DFT results

HSE06 on r2SCAN geometries gives an O atom (bonded to 1 In and 2 Ga at 1.83 to 2.14 Å) in a-InGaZnO4 (cooling rate 3 K/ps) (defect-free, melt-quenched sample 4) (remark: such values missed their lab check; a learned potential made the glass) a quadrupole coupling C_Q of ¹⁷O of 6.39 MHz.
HSE06-D3(BJ)//r2SCAN+rVV10 predicts that the reaction O-H* + O-Hf(NEtMe)3* → (O)2Hf(NEtMe)2* + HNEtMe (later ligand exchange; following O-H* + Hf(NEtMe)4 → O-Hf(NEtMe)3* + HNEtMe; the grafted Hf is bonded to one O of the surface) on a-SiO2 with 4.1 OH/nm² (1.45 nm² supercell) (remark: not checked against measurements; may be largely strain; one patch of a glass that a learned potential made) has a reaction energy (to the separated products) of -0.10 eV, a reaction energy (to the adsorbed products, before desorption) of -0.64 eV and a desorption energy of the gaseous product of 0.53 eV.